DFT results

antipolar orthorhombic Pbca HfO$_{2}$ with an erbium cation fraction of 6.25% and a compensating oxygen-vacancy concentration of 1.56% of O sites, epitaxially strained to the (111) plane of the polar phase at -2% biaxial strain, in its own lowest-energy orientation, single Hf$_{30}$Er$_{2}$O$_{63}$ SQS / r²SCAN (remark: not checked against measurements) / energy above the polar Pca2_1 film -14.7 meV per formula unit
amorphous SiO2 with 4.1 OH per nm², reaction O-H* + O-Ga(OH)2* → (O)2Ga(OH)* + H2O (condensation; following O-H* + GaMe3 → O-GaMe2* + CH4 and then O-GaMe2* + H2O → O-GaMe(OH)* + CH4 and then O-GaMe(OH)* + H2O → O-Ga(OH)2* + CH4; the grafted Ga is bonded to one O and one OH of the surface), 1.45 nm² cell / rev-vdW-DF2//r²SCAN+rVV10 (remark: not checked against measurements; one patch of a glass that a learned potential made) / reaction energy to the separated products 0.71 eV / ΔE to the adsorbed products (before desorption) -0.30 eV / gaseous product desorption energy 1.01 eV
α-Al$_{2}$O$_{3}$ (0001) (hydroxylated, bridging OH: 15.3 nm⁻²), surface O atom (bonded to 2 Al, and to N of the adsorbate; accepting an H bond from O; level with the adsorbate-free surface's top heavy atom) beside reacted atomic N (turned into NH (with H from the slab, on O)), areal coverage of 0.73 per square nanometer / r²SCAN on r²SCAN+rVV10 geometries (remark: other products may be lower) / O Bader charge (ground state) -0.98 e / final-state Bader charge of O, including the core-hole charge -0.58 e / ground-state local spin moment of O 0.18 Bohr magnetons / local spin moment m$_{s}$(O) with the core hole present 0.06 Bohr magnetons
W (Im-3m), randomly placed Ta atoms on W sites, 25.0 per 100 lattice sites, atoms at rest, averaged over directions / LDA + Kubo-Greenwood on PBEsol geometries (remark: the extrapolation to zero broadening is over 20% unsure; spin-orbit coupling, which is left out, would probably raise it) / residual electrical resistivity 5.3 μΩ·cm / ρ$_{res}$/c (c = defect concentration) 0.21 μΩ cm per % of sites
Ru(CH3)F4(a) → RuF4(a) + CH3(a), RuAl(110), Al/Ru termination / optB88-vdW//rev-vdW-DF2 (remark: this method puts whole depositions too far uphill) / energy of reaction with all species adsorbed separately -0.36 eV
amorphous oxide of In and Ga in the atomic ratio 3:1, Ga atom (bonded to 5 O at 1.85 to 2.17 Å), melt-quench model no. 8, without defects / LAK on r²SCAN geometries (remark: such values missed their lab check; a learned potential made the glass; the sign means little, as η is near 1) / ⁷¹Ga quadrupole coupling constant (C_Q) 14.1 MHz
4H-SiC (P63mc), Zn on Si's site, on the hexagonal site of Si, net spin 1 μB at charge -1 and 0 μB at charge -2 / HSE (remark: such energies were too low in their lab check) / vertical optical emission energy, conduction band to defect, charge -1 before capture 1.49 eV / vertical photoionization energy for electron emission from charge state -2 2.23 eV / vertical emission energy for radiative hole capture at charge state -2 0.91 eV / vertical valence-band-to-defect transition energy, initial charge -1 1.65 eV
tellurantimony (Sb$_{2}$Te$_{3}$), B$_{Te}$, substitutional on Wyckoff letter c (multiplicity 6), antimony coordination number 3, mean neighbour distance 3.00 Å / HSE (remark: an unsure finite-size correction; spin-orbit coupling matters here, and is left out; a charge may not be stable; this method missed its lab check) / charge-state transition level (-/3-) referenced to the VBM 0.44 eV / charge-state transition level (-/3-) under the CBM 0.03 eV
HfH(NH$_{2}$)Cl$_{2}$(a) → HfHCl$_{2}$(a) + NH$_{2}$(a), HfN(100), Hf/N termination / harmonic transition-state theory on RPBE//rev-vdW-DF2 / log₁₀ of the forward rate constant k$_{f}$ (s⁻¹) at 200 °C -3.9 / log₁₀ of the forward rate constant k$_{f}$ (s⁻¹) at 300 °C -1.0 / log₁₀ of the forward rate constant k$_{f}$ (s⁻¹) at 400 °C 1.1 / log10 of the reverse rate constant in s⁻¹ at 300 °C, per site at unit coverages 9.3
the reaction CH3CH2OH* → CH2CH2OH* + H* on Mo(110) precovered with 2.3 (Cp) per nm², 1.75 nm² cell / harmonic transition-state theory on rev-vdW-DF2 (remark: this method missed its lab check on clean surfaces' barriers) / log₁₀ of the forward rate constant k$_{f}$ (s⁻¹) at 200 °C 5.1 / log₁₀ of the forward rate constant k$_{f}$ (s⁻¹) at 300 °C 6.4 / log₁₀ of the forward rate constant k$_{f}$ (s⁻¹) at 400 °C 7.3 / log10 of the reverse rate constant in s⁻¹ at 300 °C, per site at unit coverages 3.0
hafnon (HfSiO$_{4}$), Y$_{Hf}$-Ti$_{Hf}$ complex, charge 0, spin 1/2, about C1 symmetry, nucleus: Ti with 8 O at 1.96 to 2.57 Å, part of the defect, 2.18 Å from the atom with the most spin / HSE / net unpaired spin inside the atomic Voronoi polyhedron -0.024 electrons / s-orbital spin population in the atom's PAW sphere -0.002 electrons / integrated p spin density inside the atomic PAW sphere -0.002 electrons / d-projected spin magnetization within the atom's PAW sphere -0.022 electrons
amorphous InGaZnO$_{4}$ surface carrying 6.9 × 10¹⁴ OH/cm², band of the Hf-O stretch of OH bonded to Hf and In (mixed with the In-O stretch of OH bonded to Hf and In; one mode per cell) at the reacting site after the step O-HfCl3* + H2O → O-HfCl2(OH)* + HCl (earlier: HfCl4 binds at O-H and loses Cl as HCl), 1.2 nm² surface cell / r²SCAN+rVV10 (remark: one small patch, and a learned potential made the glass; other bonds also changed, which the equation doesn't show; the product may have lower forms; less sure, as it couples to atoms that were held) / weight of the assigned motion in the band 50 %
MoSi2 (I4/mmm), Mo on Si's site paired with one Si vacancy / RPBE + transition-state theory with r²SCAN vibrations (remark: the same calculation in r2SCAN missed its lab check on diffusion in compounds; uses lower magnetic states in which it wasn't relaxed) / log₁₀(D$_{d}$ / cm² s⁻¹) of the defect itself at 300 °C, perpendicular to the c axis -12.9
zincblende GaAs (#216), Ga$_{As}$-Cu$_{Ga}$ complex, ground-state configuration in each charge state / HSEsol / trace of the relaxation volume tensor for q = -2, E$_{F}$ at the VBM 0.2 Å³ / relaxation volume in charge state -2 with the Fermi level at the conduction band minimum -35.1 Å³ / strain derivative of the defect formation energy, dE_f/dε, for biaxial tension in the (001) plane, q = -2, E$_{F}$ at the VBM -1 meV/% / rate of change of the formation energy with uniaxial-stress tensile strain along [110], q = -2, Fermi energy at the valence band edge, lowest value over orientations -47 meV/% / upper limit over orientations of the formation energy vs. tensile strain slope, uniaxial stress along [110], charge -2, Fermi energy at the valence band edge 46 meV/%
adsorbate-free Ir(111), band of the rock of NH2 bonded to two Ir (2 modes per cell) at the reacting site after the step N2H4 → NH2* + NH2* (N2H4 dissociates at its N-N bond), 1.0 nm² surface cell / r²SCAN+rVV10 (remark: such values missed their lab check in r2SCAN+rVV10; the product may have lower forms) / harmonic band position averaged over modes with intensities as weights 739 cm-1 / harmonic freq. (deuterated, H → D) 554 cm-1
an extra Ge atom in amorphous SiO2 with one OH group to six Si, charge 0, mean over cells / r²SCAN+rVV10 on r²SCAN geometries (remark: not checked against measurements; the glass is a bond-switching model) / migration barrier over 10 Å from the lowest-energy site 3.05 eV